Computed values

With DFT-PBEsol, we obtain for cubic Ge3Mn12Si (Pm-3m) (remark: doubtful) an energy of mixing from Mn3Ge and Mn3Si in the Fm-3m structure of 1.743 meV/atom, a Poisson's ratio (Hill average) of 0.311, a longitudinal speed of sound in a polycrystal of 6.446 km/s, a transverse speed of sound in a polycrystal of 3.374 km/s and an elastic Debye temperature of 501.5 K.